First-principles data

Ca3MgIn4(110) slab (P4/mmm, tetragonal), 13.1 Å thick; HSE; calculated energy gap 0.00 eV
La3Ru2Sn7 (P2/m, monoclinic); r2SCAN+SOC; DOS within ~0.4 eV of EF 0.586 states/eV per atom
Zr2TaSe6 (P-1, triclinic); r²SCAN; DOS within ~0.4 eV of EF 0.330 states/eV per atom
TiAl3, film with its surfaces parallel to the (111) planes, ≈9-Å-thick layer; v2-sregTM; calculated energy gap 0.00 eV
In3Al3P2As4 (P3m1, trigonal), P-site Si (Si(P)) (next to 4 Al), substituted fraction x = 1/6; HSE (remark: doubtful: the k-mesh, or the interpolation on it, may be too coarse); calculated largest energy gap near the Fermi level 1.270 eV
CsTlO2 (C2/m); rMS-RPBEl (remark: doubtful); directionally averaged hole effective mass (harmonic mean) 1.223 m_0
ThCr2Si2-type BaRu2As2, Ru-site Cr (Cr(Ru)), Cr doping level: 10%; GGA-PBEsol; a 4.120 Å; cell parameter along the c axis 12.21 Å; average nearest-neighbor distance at the 4-coordinate dopant site 2.427 Å; relative change in volume per atom 0.088 %
Fe7Si (I4/mmm, tetragonal); GGA-PBEsol; lowest zone-centre optic mode frequency (negative when imaginary) 186.0 cm^-1
In6Te4SeS3 (P1, triclinic); PET-OMat-S (machine-learned potential); volume per atom 28.0 Å3/atom
Mo4S5Se2Te, neutral Te-on-Se antisite (site 2 of 2) in a sheet, 36-atom cell; GGA-PBEsol (remark: doubtful); IP 5.25 eV
Pd4In3 (R-3, rhombohedral), In-site Pb (Pb(In)), substituted fraction x = 1/12; HSE (remark: doubtful); substitution energy 0.81 eV
MgZrIrAl (F-43m, cubic), Zr-site Ta (Ta(Zr)), substituted fraction x = 1/8; MS1 (remark: doubtful: the moment doesn't fit the electron count, so bands are partly filled on this k-mesh); net μ_spin per cell 0.752 Bohr magnetons; largest atomic spin magnetic moment 0.046 Bohr magnetons